DFT results

DFT-r2SCAN run on Zr5C4N(10-110) in R-3m, no. 166, terminated by Zr5C4N over Zr5C4N finished: tensile surface stress averaged over directions = 2.7 N/m
DFT-r2SCAN run on NbAs2 in C2/m, (20-1) surface, ending in As over As and Nb finished: tensile surface stress averaged over directions = 0.8 N/m
DFT-r2SCAN run on Zr2Zn in I4/mmm, (103) surface, ending in Zr2Zn over Zr2Zn finished: tensile surface stress averaged over directions = 1.8 N/m
DFT-r2SCAN run on Hf3C2N(011) in Immm, no. 71, terminated by a half layer of N over Hf finished: tensile surface stress averaged over directions = 0.1 N/m
DFT-r2SCAN run on HfZr5C6(131) in C2/m, no. 12, terminated by HfZr5C6 over HfZr5C6 finished: tensile surface stress averaged over directions = 2.9 N/m
DFT-r2SCAN run on MgSe2(001) in Pnnm, no. 58, terminated by a half layer of MgSe2 over MgSe2 finished: tensile surface stress averaged over directions = 0.4 N/m
DFT-r2SCAN run on Dy3InN in Pm-3m, (110) surface, ending in half a plane of Dy over DyInN finished: tensile surface stress averaged over directions = 1.5 N/m
DFT-r2SCAN run on HfRh3B(111) in Pm-3m, no. 221, terminated by a half layer of B over HfRh3 finished: tensile surface stress averaged over directions = 2.2 N/m